{"compound": "amorphous InGaZnO4 of low density (4.75 g/cm³)", "system": "In atom (with a share of the trapped electrons; neighbours O at 2.16, 2.19 and 2.23 Å; nearest metal Zn at 2.62 Å; 1.71 Å from the defect) at an O vacancy holding one H (charge -1; as H on metal; the missing O was bonded to 1 In, 1 Ga and 1 Zn; nearest metals In at 1.7 Å, Zn at 1.8 Å, Ga at 2.3 Å, In at 3.7 Å and In at 4.2 Å)", "method": "DFT-r2SCAN", "remark": "such values missed their lab check, which had only other elements; a learned potential made the glass; metals trap two of the electrons, and in HSE06 such forms are almost never as stable as charge +1", "quadrupole coupling constant C_Q of ¹¹⁵In [MHz]": -417, "EFG asymmetry parameter η": 0.60}
{"compound": "amorphous mixed oxide of indium, gallium and zinc in the atomic proportions 5:1:3", "system": "In atom (bonded to 6 O; to 5 O without the defect; 3.87 Å from the defect) at an O vacancy (charge 0; the missing O was bonded to 1 Ga and 2 Zn; nearest metals Ga at 1.6 Å, Zn at 1.7 Å, Zn at 1.8 Å, In at 3.0 Å and Ga at 3.4 Å)", "method": "DFT-r2SCAN", "remark": "such values missed their lab check, which had only other elements; a learned potential made the glass", "quadrupole coupling constant C_Q of ¹¹⁵In [MHz]": -174, "EFG asymmetry parameter η": 0.86}
{"compound": "amorphous In-Ga-Zn oxide (In:Ga:Zn = 3:1:1)", "system": "In atom (bonded to 5 O at 2.08 to 2.36 Å), defect-free, quenched sample 4", "method": "HSE06 on r2SCAN geometries", "remark": "such values missed their lab check, which had only other elements; a learned potential made the glass", "quadrupole coupling constant C_Q of ¹¹⁵In [MHz]": -183}
{"compound": "amorphous In-Ga-O with In:Ga = 3:1", "system": "In atom (bonded to 4 O at 2.02 to 2.09 Å), defect-free, quenched sample 1", "method": "LAK on r2SCAN geometries", "remark": "such values missed their lab check, which had only other elements; a learned potential made the glass", "quadrupole coupling constant C_Q of ¹¹⁵In [MHz]": -288}
{"compound": "amorphous In₂O₃", "system": "In atom (bonded to 5 O and 1 H; to 6 O without the defect; 2.18 Å from the defect) at an O vacancy holding two H (charge 0; as two H on metals; the missing O was bonded to 4 In; nearest metals In at 2.0 Å, In at 2.2 Å, In at 2.3 Å, In at 2.6 Å and In at 3.7 Å)", "method": "HSE06 on r2SCAN geometries", "remark": "such values missed their lab check, which had only other elements; a learned potential made the glass", "quadrupole coupling constant C_Q of ¹¹⁵In [MHz]": 210}
{"compound": "amorphous mixed oxide of indium, gallium and zinc in the atomic proportions 2:1:3", "system": "In atom (bonded to 6 O; 3.97 Å from the defect) at an O vacancy holding one H (charge -1; as H on metal; the missing O was bonded to 1 In and 2 Zn; nearest metals Zn at 1.9 Å, Zn at 2.2 Å, In at 2.4 Å, In at 2.8 Å and Zn at 3.1 Å)", "method": "LAK on r2SCAN geometries", "remark": "such values missed their lab check, which had only other elements; a learned potential made the glass; it may ionize in a larger cell; metals trap two of the electrons, and in HSE06 such forms are almost never as stable as charge +1", "quadrupole coupling constant C_Q of ¹¹⁵In [MHz]": 197}
{"compound": "amorphous mixed oxide of indium, gallium and zinc in the atomic proportions 1:1:2", "system": "In atom (bonded to 4 O; 3.42 Å from the defect) at interstitial H (charge +1; as a hydroxyl; nearest metals Ga at 2.4 Å, Zn at 2.5 Å, Zn at 2.6 Å, Zn at 2.8 Å and Ga at 2.9 Å)", "method": "DFT-r2SCAN", "remark": "such values missed their lab check, which had only other elements; a learned potential made the glass", "quadrupole coupling constant C_Q of ¹¹⁵In [MHz]": 134, "EFG asymmetry parameter η": 0.63}
{"compound": "amorphous mixed oxide of indium, gallium and zinc in the atomic proportions 1:2:1", "system": "In atom (bonded to 5 O; 2.60 Å from the defect) at interstitial H (charge -1; as H on metal; nearest metals In at 1.8 Å, In at 2.6 Å, In at 3.2 Å, In at 3.4 Å and Ga at 3.4 Å)", "method": "HSE06 on r2SCAN geometries", "remark": "such values missed their lab check, which had only other elements; a learned potential made the glass; usually not the lowest form at this charge", "quadrupole coupling constant C_Q of ¹¹⁵In [MHz]": 164}
{"compound": "amorphous In-Ga-Zn oxide (In:Ga:Zn = 2:1:2)", "system": "In atom (bonded to 5 O at 2.07 to 2.32 Å), defect-free, quenched sample 1", "method": "LAK on r2SCAN geometries", "remark": "such values missed their lab check, which had only other elements; a learned potential made the glass", "quadrupole coupling constant C_Q of ¹¹⁵In [MHz]": 246}
{"compound": "amorphous In-Ga-O with In:Ga = 1:1", "system": "In atom (bonded to 6 O; 3.81 Å from the defect) at an O vacancy (charge +2; the missing O was bonded to 2 In and 1 Ga; nearest metals In at 2.1 Å, In at 2.4 Å, Ga at 2.6 Å, Ga at 3.6 Å and In at 3.7 Å)", "method": "LAK on r2SCAN geometries", "remark": "such values missed their lab check, which had only other elements; a learned potential made the glass; includes a lasting rearrangement of the glass", "quadrupole coupling constant C_Q of ¹¹⁵In [MHz]": -277}
{"compound": "amorphous mixed oxide of indium, gallium and zinc in the atomic proportions 4:2:3", "system": "In atom (with a share of the trapped electrons; neighbours O at 2.12, 2.23 and 2.30 Å; nearest metal In at 2.99 Å; 3.58 Å from the defect) at an O vacancy holding one H (charge -1; as H on metal; the missing O was bonded to 1 In, 1 Ga and 2 Zn; nearest metals Ga at 1.7 Å, Zn at 2.1 Å, In at 2.5 Å, Zn at 2.9 Å and Zn at 3.5 Å)", "method": "HSE06 on r2SCAN geometries", "remark": "such values missed their lab check, which had only other elements; a learned potential made the glass; it may ionize in a larger cell; metals trap two of the electrons, and in HSE06 such forms are almost never as stable as charge +1", "quadrupole coupling constant C_Q of ¹¹⁵In [MHz]": 312, "EFG asymmetry parameter η": 0.12}
{"compound": "amorphous mixed oxide of indium, gallium and zinc in the atomic proportions 4:1:1", "system": "In atom (neighbours O at 2.11, 2.13, 2.15, 2.22 and 2.27 Å; H at 1.82 Å; nearest metal Zn at 3.17 Å; 1.82 Å from the defect) at interstitial H (charge -1; as H on metal; nearest metals In at 1.8 Å, In at 2.1 Å, Zn at 2.2 Å, Zn at 2.8 Å and Ga at 3.0 Å)", "method": "DFT-r2SCAN", "remark": "such values missed their lab check, which had only other elements; a learned potential made the glass; the structure isn't a minimum in HSE06; usually not the lowest form at this charge", "quadrupole coupling constant C_Q of ¹¹⁵In [MHz]": 215, "EFG asymmetry parameter η": 0.44}